First-principles data

| Formula | Space group | System | Theory | Remark | Result |
|---|---|---|---|---|---|
| reaction Ti(N(CH3)2)3(Cp)* → Ti(cyclo[CCHCHCHCH])(N(CH3)2)3* + H* on Si-terminated C54-TiSi2(111) precovered with 7.7 CH3 per nm² | - | slab cell with a surface area of 1.82 nm² | rev-vdW-DF2 | the barrier may be too high, as the path starts above the reactants' lowest state; the surface itself rearranges; the layer rearranges into a higher form than its reference, and a lower one may exist | length of the breaking C-H bond in the transition state 1.65 Å; magnitude of the TS imaginary frequency with the slab atoms held fixed 814 cm^-1; net atomic Bader charges summed over the adsorbate in the transition state -0.78 e; ΔE_ZPE‡ for the forward reaction -0.11 eV |
| a single Sn adatom on Ta(110) | - | - | r2SCAN+rVV10 | - | nearest-neighbor Ta distance at the lowest-energy site 2.80 Å; adsorption height at the most stable site, measured from the clean surface's topmost atom 2.19 Å; net atomic charge from Bader analysis at the most stable site -0.37 e; absolute Hirshfeld spin moment of the adatom at its most stable site 0.00 Bohr magnetons |
| MgZn3Se4 (magnesium zinc selenide) | P-43m | Ca-for-Mg substitution, ordered alloy, elemental reference states for all atomic chemical potentials | HSE | not checked against measurements | defect formation energy at mid-gap -0.45 eV; ground-state defect charge for EF − EV = Eg/2 0.00 e; E_f(q = 0, EF = E_VBM) -0.45 eV |
| Zr substituting for Hf at the (011) twin boundary in monoclinic HfO2 | - | most stable site, charge 0, one solute atom per 1.13 nm² | r²SCAN | - | minimum Zr-O distance from the solute 2.04 Å; Bader charge of the Zr solute 2.70 e; Voronoi volume of the Zr solute 9.4 Å3 |
| beta-Ga2O3 | C2/m | C-for-O substitution neighboring a H interstitial defect, O site, CN = 3 (Ga), d_avg = 1.91 Å, M = 1 μB (q = +2), 0 μB (q = +1), metastable at q = +1 | HISS | it has rearranged away from the named sites; one charge is never the lowest (negative U); such values missed their lab check | Eem^vert (e⁻ capture, initial q = +2) 0.54 eV; E_opt (vertical), electron photoionization to the conduction band from charge +1 4.45 eV |
| bare β-Si3N4 (0001) surface | - | C atom (in C5H16NSi2; bonded to 3 H and Si; one of 5 alike) of reacted SiMe3(NHSiMe3) (split into C5H16NSi2 (on N and Si) and CH3 (on Si)), 0.67 nm⁻² coverage | HSE06 ΔSCF on r2SCAN+rVV10 geometries | its lab check passed, but had no case like this; the surface is metastable, as it has a lower form; other products may be lower | C 1s BE (vs. E_vac of the adsorbate-free surface, one-point calibration to experiment) 289.97 eV |
| SnO2 (tin oxide) | P42/mnm | rutile-type structure, uniaxial tension along [100], other stresses relaxed | r²SCAN | - | minimum eigenvalue of the acoustic tensor at 15% tensile strain 40.2 GPa; minimum eigenvalue of the acoustic tensor at 22.5% tensile strain 26.0 GPa |
| reaction Rh(EtCp)* + O* → Rh* + cyclo[C(CH2CH3)(O)CHCHCHCH]* on Rh(211) | - | - | harmonic transition-state theory on optB88-vdW//rev-vdW-DF2 | the same calculation in rev-vdW-DF2 missed its lab check on barriers; an adsorbate's ring lies on the surface, and has nearly left its metal; the saddle is only one stage's, and another may be higher; DFT didn't follow the whole path | base-10 logarithm of the per-site forward rate constant in s⁻¹ at 200 °C and unit coverages -10.1; base-10 logarithm of the per-site forward rate constant in s⁻¹ at 300 °C and unit coverages -6.2; base-10 logarithm of the per-site forward rate constant in s⁻¹ at 400 °C and unit coverages -3.5 |
| polar Pca2₁ phase of Hf0.5Zr0.5O2 with 6.25 cat.% Tm and compensating vacancies on 1.56% of O sites | - | zero external stress, random alloy modelled by one Hf15Zr15Tm2O63 SQS | HSE | not checked against measurements | VRH bulk modulus 210 GPa; G_VRH 105 GPa |
| CoSi2 | Fm-3m | dissolved Rh, rich limits set by the pure elements or spontaneous vacancies, ignoring other compounds | RPBE on r2SCAN geometries | the same calculation in r2SCAN missed its lab check; this route is in doubt | equilibrium activation energy for diffusion by the Co vacancy mechanism, relative to its most stable site (Co-rich limit) 4.89 eV; Q (V_Si mechanism, equilibrium, Co-rich, from the most stable site) 3.32 eV; Q (V_Co mechanism, equilibrium, Si-rich, from the most stable site) 3.01 eV; equilibrium activation energy for diffusion by the Si vacancy mechanism, relative to its most stable site (Si-rich limit) 5.15 eV |
| Nb at the [0001] Σ13 (31-40) symmetric tilt grain boundary in hcp Ru | - | energetically preferred site, 0.83 nm² of boundary area per solute atom | r²SCAN | - | minimum Nb-Ru distance from the solute 2.68 Å; Bader charge of the Nb solute 1.32 e; Voronoi volume of the Nb solute 16.4 Å3 |
| reaction MoCp(CO)2(NO)(g) + 1/9 NH3(g) → Mo(s) + 5/6 CpH(g) + 17/6 CO(g) + 5/9 N2(g) + 1/6 H2O(g) | - | - | ωB97M-V with measured sublimation enthalpies | this method missed its lab check | enthalpy of reaction at 298 K -0.92 eV |
| AP-stacked heterobilayer of GaSe-structured AlSe over ZrS2 with the AbC AccA stacking sequence | - | stacking listed bottom to top, anions in uppercase, layers strained to a common in-plane lattice constant | rev-vdW-DF2 | not checked against measurements; sensitive to the choice of valence shells | van der Waals gap (distance between facing atomic planes) 3.086 Å |
| fluorine-passivated α-Al2O3(0001) with 15.3 fluorine atoms per nm² | - | ligand transfer F* + TaCl5 → Cl* + TaFCl4, which hands Cl to a top Al atom (originally bonded to 3 O and 3 F), 1.37 nm² slab cell | rev-vdW-DF2//r2SCAN+rVV10 | not checked against measurements; a surface atom is also pulled from its site; the product has a lower form | energy of reaction between the separated reactants and the separated products 2.23 eV; product desorption energy 0.58 eV |
| otherwise hydrogen-terminated Si(001)-2×1 surface | - | reaction C3H7* → H* + C3H6(g) (β-hydride elimination; the group's β H atom goes to the Si atom that bore the alkyl) at the two atoms of one dimer (Si-C3H7 and Si-H), A_cell = 2.36 nm² | transition-state theory on RPBE//r2SCAN+rVV10 | not checked against measurements | lg(k/s⁻¹) for passage through the transition state at 400 °C -9.1; lg(k/s⁻¹) for passage through the transition state at 600 °C -3.8; lg(k/s⁻¹) for passage through the transition state at 800 °C -0.5; lg(k/s⁻¹) for passage through the transition state at 1000 °C 1.8 |
| isolated Zn adatom at the B-type step (triangular microfacet) on Ti(0001) | - | - | transition-state theory on PBEsol | the same calculation in r2SCAN+rVV10 missed its lab check on barriers; only a scale, as the barrier is under 3 kT | terrace hopping rate per path at 250 °C 1.6e+11 s⁻¹; terrace hopping rate per path at 400 °C 2.9e+11 s⁻¹ |
| gas-phase reaction Ru(C2H5)Cp(CO)2 + Si(NH2)(OSiH3)3 → Ru(NHSi(OSiH3)3)Cp(CO)2 + C2H6 | - | second reactant: a molecular model of an amino group on oxide; surface modeled: silicon oxynitride | ωB97M-V//ωB97X-D3(BJ) | - | κ_Eckart (highest TS, 100 °C) 1.6; κ_Eckart (highest TS, 200 °C) 1.3; κ_Eckart (highest TS, 300 °C) 1.2; κ_Eckart (highest TS, 400 °C) 1.2 |
| gas-phase protolysis Mo((CH3)3CN)2(N(CH3)2)2 + N2H4 → Mo((CH3)3CN)2(N(CH3)2)(NH2NH) + HN(CH3)2 | - | - | transition-state theory with Eckart tunneling on PBE0-D3(BJ)//ωB97X-D3(BJ) | the same calculation in ωB97M-V missed its lab check on rates | log10(k∞/cm³ molecule⁻¹ s⁻¹) at 100 °C -21.2; log10(k∞/cm³ molecule⁻¹ s⁻¹) at 200 °C -20.1; log10(k∞/cm³ molecule⁻¹ s⁻¹) at 300 °C -19.3; log10(k∞/cm³ molecule⁻¹ s⁻¹) at 400 °C -18.7 |
| OSG network (SiCOH) of composition Si32C16O48H32 whose bridging units are 25% CH2 | - | reaction Si-C + CH3OH → Si-OCH3 + H-C of one molecule with one Si-C bond, one representative site, d(Si–C) = 1.88 Å, attacked Si bound to 2 O + 2 C, leaving C to 2 H + 2 Si, ∠Si–C–X = 107°, 108°, 118° | r2SCAN+rVV10 | not checked against measurements; the glass is a bond-switching model | energy of the molecular precursor state relative to the gas-phase molecule plus the empty glass -0.62 eV |
| amorphous InGaZnO4 of low density (5.24 g/cm³) | - | Zn atom (bonded to 5 O; to 4 O without the defect; 2.56 Å from the defect) at interstitial H (charge -1; as a hydroxyl; nearest metals Zn at 2.5 Å, Zn at 2.6 Å, In at 2.8 Å, Ga at 2.9 Å and Zn at 3.1 Å) | r²SCAN | not checked against measurements; a learned potential made the glass; the structure isn't a minimum in HSE06; metals trap two of the electrons, and in HSE06 such forms are almost never as stable as charge +1; without the cell's charged background, about 0.2 eV higher per unit of positive charge; with the core hole its sign may differ | initial-state Zn 1s core-level shift (CLS) from the mean Zn binding energy in the defect-free film -0.05 eV; Zn 1s binding energy shift without final-state effects, relative to the same atom in the absence of the defect -0.56 eV |
| aqueous-phase [WO2(C9H6NO)(OH)2]− | - | distorted octahedral, singlet, ligand bound by 1 phenolic O and 1 ring N; ligand, in any protonation state: 8-hydroxyquinolinate | B3LYP-D4/C-PCM with no outer waters | - | maximum harmonic frequency ω_max 3805 cm^-1 |
| zinc-blende GaP | F-43m | Re-for-Ga substitution | HSE | - | most positive thermodynamically stable charge state 1 e; minimum stable charge state -1 e |
| H3O⁺-driven hydrolytic Si–C bond breaking in aqueous solution for SiF3–C6H5, a cluster model of an unexposed or plasma-treated low-k film | - | 3 additional explicit water molecules, 1 M etchant, associative pathway, not the lowest path found | ωB97M-V/C-PCM//B3LYP-D4 | this method missed its lab check; probably too high, as the hydronium must stay beside the bond | activation free energy at 25 °C (largest rise from the reactants or any earlier minimum) 166.0 kJ/mol |
| intermetallic NiAl | Pm-3m | Cl atom adsorption on the (110) surface, unreconstructed vicinal (5 4 -1) surface, steps along [1-11], 10.5 Å terraces, one Cl per 9.9 Å of step, Cl at the step bonded to 1 step-edge Al and 1 step-edge Ni | r2SCAN+rVV10 on rescaled PBEsol geometries | not checked against measurements | energy relative to the best terrace site, lower of 2 distinct values -0.68 eV; E − E_terrace,min, upper of 2 distinct values -0.56 eV |
| Al | Fm-3m | Ge on Al's site at the 1/2⟨110⟩ 60° dislocation, Burgers vector 1/2⟨110⟩, line along ⟨110⟩, glide plane (111), one defect per 8.5 Å of line | GGA-PBEsol | the same calculation in r2SCAN missed its lab check | segregation energy to the dislocation, sign chosen so that positive means attraction 0.14 eV |
| amorphous In-Ga mixed oxide with a molar In-to-Ga ratio of 1:5 | - | O atom (bonded to 1 In and 2 Ga; 3.28 Å from the defect) at interstitial H (charge -1; as a hydroxyl; nearest metals Ga at 2.6 Å, Ga at 2.6 Å, Ga at 2.7 Å, Ga at 2.8 Å and Ga at 3.0 Å) | LAK on r2SCAN geometries | such values missed their lab check; a learned potential made the glass; metals trap two of the electrons, and in HSE06 such forms are almost never as stable as charge +1; includes a lasting rearrangement of the glass | ¹⁷O quadrupolar coupling constant C_Q 1.42 MHz |
| single S-for-Mo substitution 1.7 Å deep in the Si-terminated (10-11) slab of hexagonal MoSi2 | - | S moves off-site on relaxation | RPBE on rescaled rev-vdW-DF2 geometries | the same calculation in rev-vdW-DF2 missed its lab check on pure metals; metastable, as the impurity lies lower away from the site | formation energy of substitutional S on the Mo site relative to H2S(g) − H2(g) and Mo(s) 1.75 eV; segregation energy relative to the equivalent site 4.6 Å below the surface (negative if this site is favored) -2.64 eV |
| cubic ZnS | - | Ag-for-Zn substitution neighboring a S monovacancy, charge -1, atom: Zn with 3 S at 2.40 Å and 1 Ag at 2.66 Å, 2.0 Å from the defect | PBEsol ΔSCF on r2SCAN geometries | such values missed their lab check, which had only other elements | Zn 2p core-level binding energy shift from the defect-free crystal -0.36 eV |
| CH3 on Te's site in free-standing monolayer 2H-MoTe2 | - | - | rev-vdW-DF2 | the same atoms are lower as another defect; such values missed their lab check | charge-state transition level (1+/0) referenced to the VBM 0.58 eV; charge-state transition level (1+/0) under the CBM 0.53 eV; Fermi-level position of the +1/0 charge-state transition, with the vacuum level as zero -4.50 eV; charge-state transition level (0/1−) referenced to the VBM 1.23 eV; charge-state transition level (0/1−) under the CBM -0.13 eV; Fermi-level position of the 0/-1 charge-state transition, with the vacuum level as zero -3.85 eV |
| gaseous InMe2(SiMe3) | - | name: dimethyl(trimethylsilyl)indium | binary-encounter-Bethe (BEB) theory on G0W0 levels//ωB97X-D3(BJ) | not checked against measurements | Maxwellian-averaged ionization rate coefficient at an electron temperature of 2 eV 9.2e-16 m³/s; Maxwellian-averaged ionization rate coefficient at an electron temperature of 3 eV 6.5e-15 m³/s; Maxwellian-averaged ionization rate coefficient at an electron temperature of 5 eV 3.8e-14 m³/s; Maxwellian-averaged ionization rate coefficient at an electron temperature of 10 eV 1.9e-13 m³/s |
| OH-covered a-Ta2O5 with 4.7 OH nm⁻² | - | reaction O-H* + O-HfCl3* → (O)2HfCl2* + HCl (later ligand exchange; following O-H* + HfCl4 → O-HfCl3* + HCl; the grafted Hf is bonded to two O and one OH of the surface), in-plane supercell area 1.27 nm² | rev-vdW-DF2//r2SCAN+rVV10 | r2SCAN+rVV10 missed its lab check on barriers; may be largely strain; one patch of a glass that a learned potential made | forward reaction barrier, Ea,fwd 0.88 eV; reverse barrier from an intermediate 0.21 eV; ΔE‡_overall, largest rise from any state to a subsequent one, desorption step included 0.96 eV |
| h-BN | - | O-for-N substitution neighboring a Si-for-B substitution, at the measured lattice, charge +1, spin 1/2, about Cs symmetry, nucleus: B with 3 N at 1.44 to 1.46 Å, 3.13 Å from the atom with the most spin | HSE | in a test radical the isotropic part was over 25% off the all-electron value | isotropic ¹¹B hyperfine coupling constant -0.89 MHz; dipolar hyperfine coupling T of ¹¹B (A∥ = a_iso + 2T) 1.05 MHz |